First-principles data

| compound | space group | case | theory | remark | result |
|---|---|---|---|---|---|
| hexagonal lanthanum oxide | No. 164 | Y-Sr pair (Y_{La}–Sr_{La}), charge 0, spin 1/2, about C1 symmetry, nucleus: La with 7 O at 2.36 to 2.73 Å, 2.66 Å from the atom with the most spin | PBEsol on HSE06 geometries | a lower, rearranged state exists | ∫(ρ↑ − ρ↓) dV over the atom's Voronoi cell -0.006 electrons |
| surface reaction HCHO(ads) → CH2(ads) + O(ads) on Rh(111) precovered with 1.9 ethylcyclopentadienyl groups per nm² | - | surface cell area 1.57 nm² | rev-vdW-DF2 | not checked against measurements | ΔE of reaction with adsorbates at infinite separation -0.20 eV |
| a 4-atom Fe cluster on α-cristobalite SiO2(101) with 2.4 OSiMe3 and 2.4 OH per nm² | - | lowest heaped or upright form | r2SCAN+rVV10 | may include a change of the surface itself; an atom lies within the surface | r_min(Fe-Fe) within the cluster 2.26 Å; minimum distance to surface O atoms 1.99 Å; net Bader charge of the cluster 0.93 e; Hirshfeld-partitioned net spin moment on the supported cluster 11.9 Bohr magnetons; E_adh (vs. isolated cluster at its as-adsorbed geometry, positive if bound) 1.63 eV |
| corundum (alumina) | - | vacancy-Hf pair (V_{O}–Hf_{Al}), charge +1, atom: Al with 5 O at 1.84 to 1.99 Å, 1.9 Å from the defect | r2SCAN ΔSCF | such values missed their lab check, which had only other elements | ΔBE(Al 2p) vs. defect-free bulk -0.28 eV; initial-state component of the aluminum 2p XPS chemical shift, referenced to the defect-free host 0.28 eV; final-state relaxation contribution to the Al 2p BE shift from the perfect-lattice value -0.56 eV |
| HfZrO4 | Pc | La on Zr's site next to Ti on Hf's site, polar orthorhombic phase, Hf and Zr in alternate (001) planes, charge -2, spin 1/2, about C1 symmetry, nucleus: La with 8 O at 2.21 to 2.83 Å, part of the defect, 3.58 Å from the atom with the most spin | r2SCAN on HSE06 geometries | hardly checked against measurements for such a metal; the isotropic part lacks core polarization | ¹³⁹La isotropic hyperfine coupling constant -5.08 MHz; lanthanum-139 axial hyperfine parameter b (with A∥ = a + 2b) 0.35 MHz |
| rhodium silicide | No. 62 | Sn interstitial migration, c > a > b | PBEsol on r2SCAN geometries | not checked against measurements | activation energy for migration in the [010] direction 2.43 eV; migration barrier within the (100) plane 2.52 eV; migration energy for three-dimensional diffusion 2.60 eV; highest saddle-point energy along the Sn diffusion path relative to bulk Sn 5.97 eV |
| amorphous SiO_x (x = 1.5) in a supercell of composition Si44O66 | - | reaction Si-Si + H2 → Si-H + H-Si of one molecule with one Si-Si bond, at one 2.41 Å bond picked as typical, with the attacked Si bonded to 4 Si, and the leaving Si to 2 O and 2 Si at angles of 102°, 110° and 118° to the bond | PBE0-D3(BJ) on r2SCAN+rVV10 geometries | the same calculation in r2SCAN+rVV10 missed its lab check on reaction energies; the glass is a bond-switching model | overall reaction energy from the free gas molecule and guest-free glass to the product (negative if downhill) 0.53 eV |
| chlorine substituting for oxygen in amorphous InGaZnO4 with a low density of 5.24 g/cm³ | - | on O site, pre-defect bond distances to Ga/Zn/In = 1.82/1.90/2.11 Å | DFT (r2SCAN) | a learned potential made the glass; not checked against measurements; one site in one model | Fermi level, counted upwards from the conduction band minimum, at which the ion takes two electrons and parts into a neutral O vacancy and a distant ion (charge +1) 0.11 eV |
| the reaction Si2H6* → 2 SiH3* on Si-terminated TaSi2(10-12) precovered with 15.7 F per nm² | - | 1.53 nm² cell | r2SCAN+rVV10//rev-vdW-DF2 | the same calculation in rev-vdW-DF2 missed its lab check on clean surfaces' barriers; the layer has a lower arrangement that the search missed; the barrier may be too high, as the path starts above the reactants' lowest state; the surface itself rearranges; counts from the reactant's rearranged layer; the top may be too high, as its layer is in a higher form than the reactant's; the search may have missed a lower arrangement of the layer; may include a further rebuilding of the surface; a lower path, on which other bonds change too, may exist | E_TS relative to the gas-phase reactant 1.26 eV |
| pristine GaN(11-20) | - | reaction AsH3(g) → AsH2* + H* (dissociative adsorption; AsH2 goes to the Ga atom and H to the N atom) at two bonded surface atoms (bare Ga and bare N), 1.14 nm² supercell | r2SCAN+rVV10 | its k-points omit Γ, so the gap may be too wide | vacuum-referenced highest occupied level of the unreacted slab -6.20 eV; slab LUMO energy relative to vacuum before the reaction step -3.12 eV |
| amorphous In-Ga-Zn oxide (In:Ga:Zn = 3:1:1) | - | O atom (bonded to 1 In and 2 Ga; 1.78 Å from the defect) at interstitial H (charge -1; as a hydroxyl; nearest metals Ga at 2.6 Å, Ga at 2.7 Å, In at 2.7 Å, In at 2.8 Å and In at 3.2 Å) | HSE06 on r2SCAN geometries | such values missed their lab check; a learned potential made the glass; metals trap two of the electrons, and in HSE06 such forms are almost never as stable as charge +1; the sign means little, as η is near 1 | ¹⁷O quadrupolar coupling constant C_Q -3.81 MHz |
| AlN(0001) with every outermost Al singly capped (NH2:NH3 = 3:1), after adsorptive uptake of 2.0 HCl nm⁻² | - | 1.00 nm² surface cell | rev-vdW-DF2//r2SCAN+rVV10 | a rebuilt layer, which a real surface needn't reach; the polar slab has an unscreened field | ΔV_vac relative to the unmodified surface, referenced to the bulk-like potential in the slab interior 0.69 eV |
| tetragonal strontium titanate | No. 140 | substitutional Os on the Ti site (Os_{Ti}), total magnetization (μB): 1 for q = -1, 0 for q = -2 | HISS | depends on the cell's size; may include a distortion of the host itself; such values missed their lab check | reorganization energy in charge state -1, from the optimized geometry of charge state -2 0.63 eV; dimensionless Huang–Rhys coupling constant S for the defect relaxing in charge state -1 from its charge -2 geometry 13; accepting-mode phonon energy ħΩ for charge state -1, along the -1/-2 configuration coordinate 32 meV; reorganization energy in charge state -2, from the optimized geometry of charge state -1 0.61 eV; dimensionless Huang–Rhys coupling constant S for the defect relaxing in charge state -2 from its charge -1 geometry 13; accepting-mode phonon energy ħΩ for charge state -2, along the -1/-2 configuration coordinate 32 meV |
| 4H-silicon carbide | - | substitutional Al on the C site (Al_{C}), 4H polytype, off-site Al_C(h) resembling Al_i next to V_C, charge state +4, 1 unpaired electron | DFT (PBEsol) | rough, as its electronic state depends on the k-points | d(Al–C) for the 3 closest C neighboring Al or its starting site 2.01 Å; d(Al–Si) for the nearest Si atom among the neighbours of Al and of its original site 2.31 Å; length of each of the 2nd through 3rd shortest Al–Si contacts, counting neighbors of Al and of its unrelaxed position 2.32 Å; distance r(Al–Si) to the 4th nearest Si (counting atoms neighbouring Al or its site before relaxation) 3.66 Å |
| Co monomer on a monolayer of Pd strained pseudomorphically to Cu(111) | - | - | transition-state theory on RPBE with r2SCAN+rVV10's prefactor | not checked against measurements; the adatom is metastable, as it's lower once it enters or rearranges the surface; the adatom is partly embedded, or the surface buckles under it; the added element's arrangement is assumed | hopping rate per path in the easiest direction at 25 °C 1.9e+10 s⁻¹; hopping rate per path in the easiest direction at 100 °C 5e+10 s⁻¹ |
| NiF2(110) | - | reaction Ni* + F* + HI(g) → NiI* + HF(g) at a top Ni atom (originally bonded to 5 F), 1.20 nm² cell | rev-vdW-DF2//r2SCAN+rVV10 | not checked against measurements | ΔE_uptake of the ligand -0.62 eV |
| aminated monoclinic HfO2(001) with 3.8 bridging NH2 and 3.8 bridging OH per nm² | - | band of the antisymmetric Si-C stretch of CH3 bonded to Si (mixed with the rock of CH3 bonded to Si; 2 modes per cell) at the reacting site after the step N-H* + SiMe3(NMe2) → N-SiMe3* + HNMe2, cell area 1.1 nm² | r2SCAN+rVV10 | not checked against measurements; the product may have lower forms | infrared band strength per cell for out-of-plane polarisation 0.1 km/mol |
| indium nitride | - | substitutional Si on the In site (Si_{In}), charge state +1, free-carrier scattering neglected, defect concentration 1 × 10²⁰ cm⁻³ | HSE06 (partly with r2SCAN force constants) + T-matrix and Boltzmann transport | the same calculation in r2SCAN missed its lab check on dopants that give free carriers; the defect's scattering is probably a little low | mean defect scattering rate of 0.5 THz phonons 0.019 ns⁻¹; mean defect scattering rate of 1 THz phonons 0.31 ns⁻¹; mean defect scattering rate of 1.5 THz phonons 1.6 ns⁻¹; mean defect scattering rate of 2 THz phonons 5.0 ns⁻¹; mean defect scattering rate of 3 THz phonons 35 ns⁻¹; mean defect scattering rate of 4 THz phonons 59 ns⁻¹ |
| clean Ni(111) | - | ordered monolayer of the amine C10H6F17N (R-NH2 → RNH2*, R = 1H,1H,2H,2H-perfluorodecyl), surface density 3.21 molecules per nm², 1 in each cell | BEEF-vdW on rev-vdW-DF2 geometries | not checked against measurements; uncertain by about 0.2 μB | spin moment of the ferromagnetic slab after coating minus that before -0.2 μB per molecule |
| a-InGaZnO (In:Ga:Zn = 3:2:1) | - | Ga atom (neighbours O at 1.86, 1.87, 1.99 and 2.04 Å; H at 1.67 Å; nearest metal Zn at 2.85 Å; 1.67 Å from the defect) at interstitial H (charge -1; as H on metal; nearest metals Ga at 1.7 Å, Zn at 1.7 Å, Ga at 2.4 Å, In at 2.9 Å and In at 2.9 Å) | LAK ΔSCF on r2SCAN geometries | not checked against measurements; a learned potential made the glass; usually not the lowest form at this charge; without the cell's charged background, about 0.2 eV higher per unit of positive charge | Ga 2p core-level binding energy shift relative to the Ga average in the defect-free film -0.30 eV |
| amorphous In-Zn oxide (In:Zn = 1:1) | - | random atom, defect-free | HSE06 ΔSCF on r2SCAN geometries | not checked against measurements; a learned potential made the glass | average O 1s chemical shift from the mean oxygen binding energy in the defect-free film (56 sites) -0.01 eV; lowest O 1s core-level shift among 56 sites, relative to the mean O 1s binding energy of the defect-free film -0.51 eV; maximum ΔE_B(O 1s) over 56 sites, referenced to the mean for O in the defect-free film 0.51 eV; 1σ spread of the O 1s core-level binding-energy shift over 56 sites 0.27 eV; O 1s core-level binding energy shift relative to the O average in the defect-free film, averaged over the 3 sites bonded to 2 In and 1 Zn -0.23 eV; O 1s core-level binding energy shift relative to the O average in the defect-free film, averaged over the 20 sites bonded to 2 In and 2 Zn 0.12 eV |
| B diffusion along the Σ5(310)[001] STGB in fcc Ir | - | - | RPBE | the same calculation in r2SCAN missed its lab check | segregation energy relative to the most stable site in bulk Ir (negative = favourable) -1.60 eV |
| Si–O bond-breaking reaction of the OH⁻ anion with the aluminum silicate cluster SiF3-OAl(OH)2(H2O) in water | - | with 3 extra explicit water molecules and 1 M etchant, via an associative route | ωB97M-V/SMD//B3LYP-D4 | this method missed its lab check; includes the metal's uptake of water; the metal may hold too few waters; forms with a further bridge, which can be much lower, were left out | ΔG of the reactant complex vs. separated reactants (25 °C) -73.3 kJ mol⁻¹; G(TS1) − G(separated reactants) for Si–O formation at 25 °C -60.4 kJ mol⁻¹; free energy of intermediate 1 (adduct) at 25 °C with respect to the separated reactants -64.9 kJ mol⁻¹; Gibbs energy ΔG at 25 °C of transition state 2 (2 hydrogen transfers) referenced to infinitely separated reactants -50.0 kJ mol⁻¹; G(INT2, adduct) − G(separated reactants) at 25 °C -73.8 kJ mol⁻¹; relative Gibbs energy of the third transition state (hydrogen transfer, 25 °C, separated reactants = 0) -61.5 kJ mol⁻¹ |
| OH-terminated bixbyite In2O3(111) with a bridging OH density of 3.4 nm⁻² | - | O atom (bonded to H and C, and to In of the surface; donating an H bond to O) of intact adsorbed HCOOH, 0.56 nm⁻² coverage | PBEsol ΔSCF on r2SCAN+rVV10 geometries | not checked against measurements; at best metastable, as a reacted form is lower | O 1s binding energy shift relative to O bonded to H and C in gas-phase HCOOH -4.25 eV |